- isolated Cu adatom at an Ta-alloyed A-type step edge on Cu(111) (Ta in alternate edge sites): RPBE (remark: the same calculation in r2SCAN+rVV10 missed its lab check on barriers; the added element's arrangement is assumed) terrace migration energy for hopping, upper terrace 0.062 eV, energy barrier for hops parallel to the step, at its lower edge 0.318 eV, downhill hopping barrier across the step, from the upper edge 0.233 eV, Ehrlich–Schwoebel barrier for hopping (step-descent saddle energy minus terrace saddle energy) -0.204 eV, E<sub>ex</sub> for descent of the step (from the upper edge) 0.129 eV, Ehrlich–Schwoebel barrier for exchange (step-descent saddle energy minus terrace saddle energy) -0.308 eV
- isolated Cu adatom at the A step of stepped Al(111) (square microfacet): DFT-PBEsol (remark: the same calculation in r2SCAN+rVV10 missed its lab check on barriers) terrace migration energy for hopping, upper terrace 0.034 eV, energy barrier for hops parallel to the step, at its lower edge 0.564 eV, downhill hopping barrier across the step, from the upper edge 0.384 eV, Ehrlich–Schwoebel barrier for hopping (step-descent saddle energy minus terrace saddle energy) 0.271 eV, E<sub>ex</sub> for descent of the step (from the upper edge) 0.001 eV, Ehrlich–Schwoebel barrier for exchange (step-descent saddle energy minus terrace saddle energy) -0.112 eV
- isolated Mo atom adsorbed at the B-type ledge of Au(111) (triangular microfacet geometry): DFT-PBEsol (remark: the same calculation in r2SCAN+rVV10 missed its lab check on barriers; the adatom is metastable, as it's lower once it enters or rearranges the surface) terrace migration energy for hopping, upper terrace 0.110 eV, energy barrier for hops parallel to the step, at its lower edge 0.519 eV, downhill hopping barrier across the step, from the upper edge 0.524 eV, Ehrlich–Schwoebel barrier for hopping (step-descent saddle energy minus terrace saddle energy) 0.382 eV, E<sub>ex</sub> for descent of the step (from the upper edge) 0.016 eV, Ehrlich–Schwoebel barrier for exchange (step-descent saddle energy minus terrace saddle energy) -0.126 eV
- isolated Ru adatom at the B-type step of Ru(0001), triangular microfacet, with every third step-edge site occupied by Co: r²SCAN+rVV10 (remark: this method missed its lab check on barriers; the program warned about an electronic state; functionals disagree on its spin; the added element's arrangement is assumed) terrace migration energy for hopping, upper terrace 0.596 eV, energy barrier for hops parallel to the step, at its lower edge 0.612 eV, downhill hopping barrier across the step, from the upper edge 0.744 eV, Ehrlich–Schwoebel barrier for hopping (step-descent saddle energy minus terrace saddle energy) 0.369 eV, E<sub>ex</sub> for descent of the step (from the upper edge) 0.197 eV, Ehrlich–Schwoebel barrier for exchange (step-descent saddle energy minus terrace saddle energy) -0.178 eV
- Ir adatom at a close-packed step edge on Ir(100): r²SCAN+rVV10 (remark: this method missed its lab check on barriers) terrace migration energy for hopping, upper terrace 1.160 eV, energy barrier for hops parallel to the step, at its lower edge 1.104 eV, downhill hopping barrier across the step, from the upper edge 1.486 eV, Ehrlich–Schwoebel barrier for hopping (step-descent saddle energy minus terrace saddle energy) 0.330 eV, E<sub>ex</sub> for descent of the step (from the upper edge) 1.176 eV, Ehrlich–Schwoebel barrier for exchange (step-descent saddle energy minus terrace saddle energy) 0.020 eV
- single Mo adatom at a close-packed Mo(110) step with Si occupying half of the edge sites in alternation: r²SCAN+rVV10 (remark: this method missed its lab check on barriers; the adatom is metastable, as it's lower once it enters or rearranges the surface; the slab's magnetism may be an artefact; the added element's arrangement is assumed) terrace migration energy for hopping, upper terrace 0.623 eV, energy barrier for hops parallel to the step, at its lower edge 0.740 eV, downhill hopping barrier across the step, from the upper edge 1.609 eV, Ehrlich–Schwoebel barrier for hopping (step-descent saddle energy minus terrace saddle energy) 1.726 eV, E<sub>ex</sub> for descent of the step (from the upper edge) 0.722 eV, Ehrlich–Schwoebel barrier for exchange (step-descent saddle energy minus terrace saddle energy) 0.839 eV
- isolated Ti adatom at the A step of stepped Ni(111) (square microfacet): RPBE (remark: the same calculation in r2SCAN+rVV10 missed its lab check on barriers) terrace migration energy for hopping, upper terrace 0.105 eV, energy barrier for hops parallel to the step, at its lower edge 0.294 eV, downhill hopping barrier across the step, from the upper edge 0.774 eV, Ehrlich–Schwoebel barrier for hopping (step-descent saddle energy minus terrace saddle energy) 0.887 eV, E<sub>ex</sub> for descent of the step (from the upper edge) 0.147 eV, Ehrlich–Schwoebel barrier for exchange (step-descent saddle energy minus terrace saddle energy) 0.260 eV
- single Rh adatom at an Ge-substituted B-type step of Rh(111), with every second edge atom replaced by Ge: RPBE (remark: the same calculation in r2SCAN+rVV10 missed its lab check on barriers; the adatom is metastable, as it's lower once it enters or rearranges the surface; the added element's arrangement is assumed) terrace migration energy for hopping, upper terrace 0.172 eV, energy barrier for hops parallel to the step, at its lower edge 0.692 eV, downhill hopping barrier across the step, from the upper edge 0.445 eV, Ehrlich–Schwoebel barrier for hopping (step-descent saddle energy minus terrace saddle energy) 0.086 eV, E<sub>ex</sub> for descent of the step (from the upper edge) 0.084 eV, Ehrlich–Schwoebel barrier for exchange (step-descent saddle energy minus terrace saddle energy) -0.276 eV
- single Rh adatom at a close-packed step of Ta(110): DFT-PBEsol (remark: the same calculation in r2SCAN+rVV10 missed its lab check on barriers) terrace migration energy for hopping, upper terrace 0.629 eV, energy barrier for hops parallel to the step, at its lower edge 0.574 eV, downhill hopping barrier across the step, from the upper edge 1.578 eV, Ehrlich–Schwoebel barrier for hopping (step-descent saddle energy minus terrace saddle energy) 0.993 eV, E<sub>ex</sub> for descent of the step (from the upper edge) 0.874 eV, Ehrlich–Schwoebel barrier for exchange (step-descent saddle energy minus terrace saddle energy) 0.289 eV
- a single Ir adatom at a close-packed step of W(110): RPBE (remark: the same calculation in r2SCAN+rVV10 missed its lab check on barriers) terrace migration energy for hopping, upper terrace 0.905 eV, energy barrier for hops parallel to the step, at its lower edge 0.635 eV, downhill hopping barrier across the step, from the upper edge 1.064 eV, Ehrlich–Schwoebel barrier for hopping (step-descent saddle energy minus terrace saddle energy) 0.375 eV, E<sub>ex</sub> for descent of the step (from the upper edge) 1.413 eV, Ehrlich–Schwoebel barrier for exchange (step-descent saddle energy minus terrace saddle energy) 0.724 eV
- a single Cu adatom at a close-packed step of fcc Co(100): r²SCAN+rVV10 (remark: this method missed its lab check on barriers) terrace migration energy for hopping, upper terrace 0.463 eV, energy barrier for hops parallel to the step, at its lower edge 0.334 eV, downhill hopping barrier across the step, from the upper edge 0.640 eV, Ehrlich–Schwoebel barrier for hopping (step-descent saddle energy minus terrace saddle energy) 0.234 eV, E<sub>ex</sub> for descent of the step (from the upper edge) 0.708 eV, Ehrlich–Schwoebel barrier for exchange (step-descent saddle energy minus terrace saddle energy) 0.302 eV